First-principles data

Within DFT-r2SCAN, an In atom (bonded to 5 O; to 6 O without the defect; 2.31 Å from the defect) at an O vacancy (charge +2; the missing O was bonded to 3 In and 1 Ga; nearest metals In at 2.3 Å, In at 2.3 Å, Ga at 2.5 Å, In at 2.6 Å and In at 3.4 Å) in amorphous In-Ga-Zn oxide (In:Ga:Zn = 5:1:3) (remark: not checked against measurements; a learned potential made the glass; without the cell's charged background, about 0.2 eV higher per unit of positive charge; with the core hole its sign may differ) is found to have an initial-state indium 1s core-electron binding energy minus its mean value in the film without defects of 0.49 eV and an In 1s binding energy shift in the initial-state approximation, relative to the same atom without the defect of 0.26 eV. Within DFT-r2SCAN, an In atom (bonded to 6 O; 3.38 Å from the defect) at interstitial H (charge -1; as H on metal; nearest metals Ga at 1.6 Å, Ga at 2.2 Å, Ga at 3.2 Å, Ga at 3.3 Å and In at 3.4 Å) in a-InGaZnO (In:Ga:Zn = 1:4:1) (remark: not checked against measurements; a learned potential made the glass; usually not the lowest form at this charge; includes a lasting rearrangement of the glass; without the cell's charged background, about 0.2 eV higher per unit of positive charge; with the core hole its sign may differ) is found to have an initial-state indium 1s core-electron binding energy minus its mean value in the film without defects of -0.12 eV and an In 1s binding energy shift in the initial-state approximation, relative to the same atom without the defect of -0.07 eV. An In atom (bonded to 4 O; 3.49 Å from the defect) at an O vacancy holding one H (charge +1; as H on metal; the missing O was bonded to 1 In and 2 Ga; nearest metals Ga at 1.8 Å, In at 2.3 Å, Ga at 2.7 Å, In at 3.6 Å and In at 3.6 Å) in a-InGaZnO (In:Ga:Zn = 4:1:1) was studied in DFT-r2SCAN (remark: not checked against measurements; a learned potential made the glass; without the cell's charged background, about 0.2 eV higher per unit of positive charge; with the core hole its sign may differ), where its initial-state indium 1s core-electron binding energy minus its mean value in the film without defects equals 0.35 eV and its In 1s binding energy shift in the initial-state approximation, relative to the same atom without the defect equals -0.05 eV. Within DFT-r2SCAN, an In atom (bonded to 5 O; 3.84 Å from the defect) at an O vacancy holding two H (charge 0; as two H on metals; the missing O was bonded to 2 In, 1 Ga and 1 Zn; nearest metals Ga at 1.7 Å, Zn at 2.1 Å, In at 2.5 Å, In at 2.8 Å and Ga at 2.9 Å) in a-InGaZnO₄ at a low density of 5.53 g/cm³ (remark: not checked against measurements; a learned potential made the glass; with the core hole its sign may differ) is found to have an initial-state indium 1s core-electron binding energy minus its mean value in the film without defects of -0.09 eV and an In 1s binding energy shift in the initial-state approximation, relative to the same atom without the defect of -0.14 eV.